Simulation summary

Formula & Space group & Functional & Result \\
\hline
β-Ti(H$_{2}$PO$_{4}$)(PO$_{4}$) & - & r2SCAN+rVV10 & 2p-projected electron count per O site in the occupied bands 5.0; occupied O 2p band center relative to the valence band maximum -3.15 eV \\
hexagonal Zr$_{6}$Al$_{2}$P & P$\bar{6}$2m, hexagonal & r2SCAN & 4d-projected electron count per Zr site in the occupied bands 3.1; E$_{F}$-referenced center of mass of the occupied Zr 4d partial DOS -1.32 eV; 3p-projected electron count per Al site in the occupied bands 2.4; E$_{F}$-referenced center of mass of the occupied Al 3p partial DOS -1.65 eV; 3p-projected electron count per P site in the occupied bands 3.7; E$_{F}$-referenced center of mass of the occupied P 3p partial DOS -3.96 eV \\
monoclinic CuTh$_{2}$(PO$_{4}$)$_{3}$ & C2/c, monoclinic & r2SCAN & 3d-projected electron count per Cu site in the occupied bands 9.7; occupied Cu 3d band center relative to the valence band maximum -0.69 eV; 6d-projected electron count per Th site in the occupied bands 1.3; occupied Th 6d band center relative to the valence band maximum -5.82 eV; 5f-projected electron count per Th site in the occupied bands 0.6; occupied Th 5f band center relative to the valence band maximum -4.42 eV \\
cubic NbCoCuAl & F$\bar{4}$3m, cubic & r2SCAN & 3p-projected electron count per Al site in the occupied bands 2.6; E$_{F}$-referenced center of mass of the occupied Al 3p partial DOS -3.64 eV \\
tetragonal HfNbMo & I4mm, tetragonal & r2SCAN & 5d-projected electron count per Hf site in the occupied bands 2.9; E$_{F}$-referenced center of mass of the occupied Hf 5d partial DOS -1.73 eV; 4d-projected electron count per Nb site in the occupied bands 4.2; E$_{F}$-referenced center of mass of the occupied Nb 4d partial DOS -1.79 eV; 4d-projected electron count per Mo site in the occupied bands 5.4; E$_{F}$-referenced center of mass of the occupied Mo 4d partial DOS -1.84 eV \\
monoclinic AgMn$_{2}$S$_{4}$ & P2/m, monoclinic & r2SCAN & 4d-projected electron count per Ag site in the occupied bands 9.8; E$_{F}$-referenced center of mass of the occupied Ag 4d partial DOS -3.92 eV; 3d-projected electron count per Mn site in the occupied bands 5.2; E$_{F}$-referenced center of mass of the occupied Mn 3d partial DOS -3.86 eV; 3p-projected electron count per S site in the occupied bands 4.7; E$_{F}$-referenced center of mass of the occupied S 3p partial DOS -3.72 eV \\
monoclinic C$_{15}$H$_{18}$O$_{5}$ & P2$_{1}$, monoclinic & r2SCAN+rVV10 & 2p-projected electron count per C site in the occupied bands 2.7; occupied C 2p band center relative to the valence band maximum -5.05 eV; 1s-projected electron count per H site in the occupied bands 0.6; occupied H 1s band center relative to the valence band maximum -5.26 eV; 2p-projected electron count per O site in the occupied bands 4.5; occupied O 2p band center relative to the valence band maximum -4.12 eV \\
orthorhombic Rb$_{2}$HfS$_{4}$ & Pbca, orthorhombic & r2SCAN+rVV10 & 4p-projected electron count per Rb site in the occupied bands 6.0; occupied Rb 4p band center relative to the valence band maximum -10.47 eV; 5d-projected electron count per Hf site in the occupied bands 2.6; 3p-projected electron count per S site in the occupied bands 4.7; occupied S 3p band center relative to the valence band maximum -2.31 eV \\
Y8RhPd2 & C2/m & r2SCAN & 4d-projected electron count per Y site in the occupied bands 2.0; E$_{F}$-referenced center of mass of the occupied Y 4d partial DOS -1.45 eV; 4d-projected electron count per Rh site in the occupied bands 8.4; E$_{F}$-referenced center of mass of the occupied Rh 4d partial DOS -2.59 eV; 4d-projected electron count per Pd site in the occupied bands 9.2; E$_{F}$-referenced center of mass of the occupied Pd 4d partial DOS -3.39 eV \\
Sr2CaUO6 & P21/c & r2SCAN & 6d-projected electron count per U site in the occupied bands 1.8; occupied U 6d band center relative to the valence band maximum -2.82 eV; 5f-projected electron count per U site in the occupied bands 2.5; occupied U 5f band center relative to the valence band maximum -1.58 eV; 2p-projected electron count per O site in the occupied bands 4.9; occupied O 2p band center relative to the valence band maximum -1.62 eV \\
Ca2Pt6GaB & R-3m & r2SCAN & 5d-projected electron count per Pt site in the occupied bands 9.1; E$_{F}$-referenced center of mass of the occupied Pt 5d partial DOS -3.11 eV; 4s-projected electron count per Ga site in the occupied bands 1.3; E$_{F}$-referenced center of mass of the occupied Ga 4s partial DOS -7.31 eV; 4p-projected electron count per Ga site in the occupied bands 2.5; E$_{F}$-referenced center of mass of the occupied Ga 4p partial DOS -3.60 eV \\
hexagonal ScCo$_{3}$Ru$_{3}$P$_{4}$ & P$\bar{6}$m2, hexagonal & r2SCAN & 3p-projected electron count per P site in the occupied bands 3.6; E$_{F}$-referenced center of mass of the occupied P 3p partial DOS -5.41 eV \\
tetragonal Y$_{2}$MnCo$_{3}$Ge$_{4}$ & P$\bar{4}$m2, tetragonal & r2SCAN & 4s-projected electron count per Ge site in the occupied bands 1.4; E$_{F}$-referenced center of mass of the occupied Ge 4s partial DOS -9.09 eV; 4p-projected electron count per Ge site in the occupied bands 3.1; E$_{F}$-referenced center of mass of the occupied Ge 4p partial DOS -3.31 eV \\
Fe6Ni5Pt & Cmmm & r2SCAN & 3d-projected electron count per Fe site in the occupied bands 6.7; E$_{F}$-referenced center of mass of the occupied Fe 3d partial DOS -3.01 eV; 3d-projected electron count per Ni site in the occupied bands 8.8; E$_{F}$-referenced center of mass of the occupied Ni 3d partial DOS -2.28 eV; 5d-projected electron count per Pt site in the occupied bands 9.0; E$_{F}$-referenced center of mass of the occupied Pt 5d partial DOS -4.12 eV \\
monoclinic RbSrAsS$_{4}$ & P2$_{1}$/m, monoclinic & r2SCAN+rVV10 & 4p-projected electron count per Rb site in the occupied bands 6.0; occupied Rb 4p band center relative to the valence band maximum -9.90 eV; 4s-projected electron count per As site in the occupied bands 1.4; occupied As 4s band center relative to the valence band maximum -12.70 eV; 4p-projected electron count per As site in the occupied bands 2.8; 3p-projected electron count per S site in the occupied bands 4.8 \\
La2NiPt4Sb3 & P-4m2 & r2SCAN & 5d-projected electron count per La site in the occupied bands 2.2; E$_{F}$-referenced center of mass of the occupied La 5d partial DOS -2.63 eV; 4f-projected electron count per La site in the occupied bands 0.2; E$_{F}$-referenced center of mass of the occupied La 4f partial DOS -1.97 eV; 3d-projected electron count per Ni site in the occupied bands 8.8; E$_{F}$-referenced center of mass of the occupied Ni 3d partial DOS -1.61 eV \\
monoclinic Rb$_{2}$CeNp$_{2}$S$_{6}$ & C2/m, monoclinic & r2SCAN+rVV10 & 5f-projected electron count per Np site in the occupied bands 4.1; occupied Np 5f band center relative to the valence band maximum -0.63 eV; 3p-projected electron count per S site in the occupied bands 4.7; occupied S 3p band center relative to the valence band maximum -2.73 eV \\
Ca2Pd12Si7 & P-3 & r2SCAN & 4d-projected electron count per Pd site in the occupied bands 9.3; E$_{F}$-referenced center of mass of the occupied Pd 4d partial DOS -3.85 eV; 3p-projected electron count per Si site in the occupied bands 2.9; E$_{F}$-referenced center of mass of the occupied Si 3p partial DOS -3.94 eV \\
Zr8Co2IrCu & C222 & r2SCAN & 4d-projected electron count per Zr site in the occupied bands 3.1; E$_{F}$-referenced center of mass of the occupied Zr 4d partial DOS -1.65 eV; 3d-projected electron count per Co site in the occupied bands 7.8; E$_{F}$-referenced center of mass of the occupied Co 3d partial DOS -1.99 eV; 5d-projected electron count per Ir site in the occupied bands 7.9; E$_{F}$-referenced center of mass of the occupied Ir 5d partial DOS -3.56 eV \\
LiInSnF6 & P-31c & r2SCAN & 5p-projected electron count per Sn site in the occupied bands 0.6; occupied Sn 5p band center relative to the valence band maximum -4.63 eV; 2p-projected electron count per F site in the occupied bands 5.6; occupied F 2p band center relative to the valence band maximum -3.95 eV \\
Ce2WMoN6 & P21/c & r2SCAN & 5d-projected electron count per Ce site in the occupied bands 1.4; E$_{F}$-referenced center of mass of the occupied Ce 5d partial DOS -4.37 eV; 4f-projected electron count per Ce site in the occupied bands 1.0; E$_{F}$-referenced center of mass of the occupied Ce 4f partial DOS -1.80 eV; 5d-projected electron count per W site in the occupied bands 3.5; E$_{F}$-referenced center of mass of the occupied W 5d partial DOS -4.99 eV \\
orthorhombic Zr$_{2}$Ir$_{5}$Si$_{3}$ & Cmc2$_{1}$, orthorhombic & r2SCAN & 4d-projected electron count per Zr site in the occupied bands 3.1; E$_{F}$-referenced center of mass of the occupied Zr 4d partial DOS -3.37 eV; 5d-projected electron count per Ir site in the occupied bands 8.0; E$_{F}$-referenced center of mass of the occupied Ir 5d partial DOS -3.81 eV; 3p-projected electron count per Si site in the occupied bands 2.8; E$_{F}$-referenced center of mass of the occupied Si 3p partial DOS -5.12 eV \\
Hf2ZnN & P63/mmc & r2SCAN & 5d-projected electron count per Hf site in the occupied bands 2.9; E$_{F}$-referenced center of mass of the occupied Hf 5d partial DOS -2.70 eV; 3d-projected electron count per Zn site in the occupied bands 9.9; E$_{F}$-referenced center of mass of the occupied Zn 3d partial DOS -6.93 eV; 2p-projected electron count per N site in the occupied bands 4.1; E$_{F}$-referenced center of mass of the occupied N 2p partial DOS -5.68 eV \\
rhombohedral Ra$_{2}$LaBiO$_{6}$ & R$\bar{3}$, rhombohedral & r2SCAN & 6p-projected electron count per Bi site in the occupied bands 1.1; occupied Bi 6p band center relative to the valence band maximum -3.18 eV; 2p-projected electron count per O site in the occupied bands 5.0; occupied O 2p band center relative to the valence band maximum -1.15 eV \\
Hf3Ir2Ga3 & P-62m & r2SCAN & 5d-projected electron count per Hf site in the occupied bands 3.0; E$_{F}$-referenced center of mass of the occupied Hf 5d partial DOS -3.12 eV; 5d-projected electron count per Ir site in the occupied bands 7.9; E$_{F}$-referenced center of mass of the occupied Ir 5d partial DOS -3.54 eV; 4s-projected electron count per Ga site in the occupied bands 1.1; E$_{F}$-referenced center of mass of the occupied Ga 4s partial DOS -6.65 eV \\
TiMnPt2 & Pmmm & r2SCAN & 3d-projected electron count per Ti site in the occupied bands 2.9; E$_{F}$-referenced center of mass of the occupied Ti 3d partial DOS -2.41 eV; 3d-projected electron count per Mn site in the occupied bands 5.5; E$_{F}$-referenced center of mass of the occupied Mn 3d partial DOS -3.40 eV; 5d-projected electron count per Pt site in the occupied bands 9.0; E$_{F}$-referenced center of mass of the occupied Pt 5d partial DOS -4.18 eV \\
LaPt2Al9 & I41/amd & r2SCAN & 5d-projected electron count per La site in the occupied bands 2.3; E$_{F}$-referenced center of mass of the occupied La 5d partial DOS -2.77 eV; 4f-projected electron count per La site in the occupied bands 0.2; E$_{F}$-referenced center of mass of the occupied La 4f partial DOS -1.37 eV; 5d-projected electron count per Pt site in the occupied bands 9.0; E$_{F}$-referenced center of mass of the occupied Pt 5d partial DOS -4.99 eV \\
triclinic C$_{8}$H$_{10}$FeN$_{4}$O$_{6}$S$_{2}$ & P$\bar{1}$, triclinic & r2SCAN+rVV10 & 3d-projected electron count per Fe site in the occupied bands 6.2; occupied Fe 3d band center relative to the valence band maximum -2.93 eV; 2p-projected electron count per C site in the occupied bands 2.0; occupied C 2p band center relative to the valence band maximum -7.20 eV; 2p-projected electron count per O site in the occupied bands 4.8; occupied O 2p band center relative to the valence band maximum -5.96 eV \\
CsRbAgP & Ama2 & r2SCAN+rVV10 & 5p-projected electron count per Cs site in the occupied bands 5.9; occupied Cs 5p band center relative to the valence band maximum -9.56 eV; 4p-projected electron count per Rb site in the occupied bands 6.0; occupied Rb 4p band center relative to the valence band maximum -12.39 eV; 4d-projected electron count per Ag site in the occupied bands 9.8; occupied Ag 4d band center relative to the valence band maximum -4.14 eV \\
triclinic C$_{6}$H$_{6}$ClO$_{2}$PSn & P$\bar{1}$, triclinic & r2SCAN+rVV10 & 2p-projected electron count per C site in the occupied bands 2.9; occupied C 2p band center relative to the valence band maximum -4.23 eV; 3p-projected electron count per P site in the occupied bands 1.7; occupied P 3p band center relative to the valence band maximum -5.75 eV; 2p-projected electron count per O site in the occupied bands 5.0; occupied O 2p band center relative to the valence band maximum -3.39 eV \\
rhombohedral KCr$_{3}$(SO$_{4}$)$_{2}$(OH)$_{6}$ & R$\bar{3}$m, rhombohedral & r2SCAN+U & 3p-projected electron count per S site in the occupied bands 1.2; occupied S 3p band center relative to the valence band maximum -7.76 eV; 2p-projected electron count per O site in the occupied bands 5.0; occupied O 2p band center relative to the valence band maximum -4.25 eV \\
hexagonal Ta$_{2}$CuGa$_{3}$ & P6$_{3}$/mmc, hexagonal & r2SCAN & 4p-projected electron count per Ga site in the occupied bands 2.4; E$_{F}$-referenced center of mass of the occupied Ga 4p partial DOS -4.72 eV \\